First-principles data

Crystal & System & Method & Remark & Principal ⁴³Ca hyperfine value (smallest in size) [MHz] & Principal ⁴³Ca hyperfine value (middle in size) [MHz] & Principal ⁴³Ca hyperfine value (largest in size) [MHz] \\
\hline
wurtzite gallium nitride & Ge_Ga-Ca_Ga, charge +1, spin 1/2, about C1 symmetry, nucleus: Ca with 4 N at 2.19 to 2.27 Å, part of the defect, 2.25 Å from the atom with the most spin & HSE06 hybrid DFT & the isotropic part lacks core polarization & -8.35 & -8.45 & -29.5 \\